{"formula": "a-InGaZnO4 (low density, 5.53 g/cc)", "case": "O atom (bonded to 3 In; 3.71 Å from the defect) at an O vacancy (charge +2; the missing O was bonded to 2 In and 1 Zn; nearest metals Zn at 2.8 Å, In at 2.9 Å, Zn at 3.2 Å, In at 3.3 Å and Ga at 3.6 Å)", "xc": "HSE06 on r2SCAN geometries", "remark": "such values missed their lab check; a learned potential made the glass", "C_Q(¹⁷O) [MHz]": 4.70}
{"formula": "HfO2 (Pca2₁) doped with Sn at 6.25% of the cation sublattice", "case": "(111) film, biaxial strain ε = +2%, one quasi-random cation arrangement in a Hf30Sn2O64 cell", "xc": "GGA-PBEsol", "remark": "not checked against measurements", "lattice constant a [Å]": 5.293, "unit-cell edge b [Å]": 5.054, "c-axis length [Å]": 5.075}
{"formula": "bixbyite yttrium oxide", "case": "titanium incorporated on the yttrium sublattice, site 8a, first coordination shell 6 × O, average site–O distance 2.28 Å", "xc": "HSE", "nearest-neighbour distance dNN of Ti (neighbour: O), charge +1 [Å]": 2.01, "Ti displacement from the ideal lattice site, charge state +1 [Å]": 0.02, "nearest-neighbour distance dNN of Ti (neighbour: O), charge 0 [Å]": 2.14, "Ti displacement from the ideal lattice site, charge state 0 [Å]": 0.00, "nearest-neighbour distance dNN of Ti (neighbour: O), charge -1 [Å]": 2.28, "Ti displacement from the ideal lattice site, charge state -1 [Å]": 0.00}
{"formula": "vapor-phase conversion of Co(CO)3 into Co(C2H5)I(CO)3 via CH3CH2I oxidative addition", "xc": "ωB97X-D3(BJ)", "remark": "the path may end in a higher isomer of the product", "Hirshfeld charge on Co in the product [e]": 0.03}